Simulation summary

Q: What does HSE06 give for VRh6Ga (space group P4/mmm)?
A: The DOS near EF (about ±0.4 eV) is 0.509 states/eV per atom.

Task: estimate the LDA result for a (11-20) slab of AuInSc (thickness ≈ 9 Å).
Answer: DOS near EF (about ±0.2 eV) 1.070 states/eV per atom

Task: estimate the PBEsol result for a neutral Sr vacancy defect (VSr) in GeO₅SrZr (space group C2/c, No. 15) (cell size N_atoms = 32).
Answer: total magnetization of the cell 2 μ_B and largest local spin magnetic moment μ_spin 0.455 μ_B

Task: estimate the PBEsol result for TaNb4Fe (space group C2/m).
Answer: mean atomic volume 16.3 Å³/atom

Q: What does PBEsol give for a neutral Na vacancy in Na2AgCl3 (space group I4/mmm) (30-atom cell, from the pure elements) (remark: doubtful)?
A: The formation energy E_f is 3.42 eV.

Q: What does r2SCAN give for Ca2Ni6Cu3Ag (space group Imm2)?
A: The formation energy from the elements is -0.05 eV per atom.

Q: What does MS-B86bl give for NiAl (nickel monoaluminide) (space group I4₁/amd, No. 141)?
A: The DOS near EF (about ±0.4 eV) is 0.265 states/eV per atom.

Q: What does MACE-MPA-0 (machine-learned potential) give for C₂Mn₃PtV₂ (space group Cm, No. 8)?
A: The B0 is 211 GPa.

Q: What does r2SCAN give for the (100) surface of BaAu2ZnIn (space group I-4m2) (6.7 Å film)?
A: The electron work function is 3.38 eV.

Task: estimate the r2SCAN-L result for substitutional Ti on the Sc site (TiSc) in HfIr₂Sc (space group P4/mmm, No. 123) (site fraction 1/8) (remark: doubtful: it includes the strain energy of another functional's geometry).
Answer: ΔE_sub 0.81 eV

Q: What does r2SCAN give for Ta3NbTi2C6 (space group P3m1)?
A: The DOS near EF (about ±0.4 eV) is 0.315 states/eV per atom.

Q: What does r2SCAN give for CRu₂YZn₂ (space group P4/mmm, No. 123)?
A: The DOS near EF (about ±0.4 eV) is 0.447 states/eV per atom.